Calculated properties

Q: What does r2SCAN+rVV10 give for 75% Zr-substituted polar orthorhombic HfO2 (Pca21) with layer-by-layer dopant filling of adjacent cation planes normal to a (no applied stress or strain, modeled with a Zr24Hf8O64 cell)?
A: The unit-cell parameter a is 5.261 Å, the unit-cell parameter b is 5.050 Å and the c-axis length is 5.072 Å.